Simulation summary

Formula; Space group; Functional; avg. NN distance at the W site (6 neighbors) [Å]
NbWSe5; P21/m; rev-vdW-DF2; 2.597
WPt2S4Te2; C2/m; r2SCAN; 2.631
MnRh2WO8; #10; r2SCAN; 1.931
W3SSe5; #8; r²SCAN+rVV10; 2.550
HfZrW2C2N2; #12; r2SCAN; 2.204